DFT results

| formula | space group | system | theory | result |
|---|---|---|---|---|
| CaPb3Se4 | Pm-3m, no. 221 | compare: mixture | LDA | volume in the local-density approximation 26.90 Å3/atom; LDA-calculated formation enthalpy ΔHf at 0 K -0.908 eV/atom |
| K2InCrCl6 | R-3m, no. 166 | - | r²SCAN+U | V/N 30.0 Å3/atom |